Simulation summary

Task: estimate the BEEF-vdW result for Ir₂NbCd [P4/mmm].
Answer: volume 17.0 Å³/atom